Calculated properties

gallium vacancy near the interface of SiO2 with the two polar faces of Al0.25Ga0.75N, 5.8 Å into the Al0.25Ga0.75N from interface 1, the metal face, (0001), of Al0.25Ga0.75N against SiO2, at a site bonded to 4 N by HISS (remark: one site in one model; not converged with the cell's size; an unsure charge correction; the same calculation in HSE06 missed its lab check) → transition level above valence band of Al0.25Ga0.75N (-1/-2) 2.17 eV, transition level above valence band of Al0.25Ga0.75N (-2/-3) 2.63 eV
an N vacancy near the interface of Si3N4 on the polar faces of Al0.25Ga0.75N, 1.2 Å into the amorphous Si3N4 from interface 1, the metal face, (0001), of Al0.25Ga0.75N against Si3N4 by HSE (remark: one site in one model; a metastable level; this method missed its lab check) → transition level above valence band of Al0.25Ga0.75N (+3/+2) 1.35 eV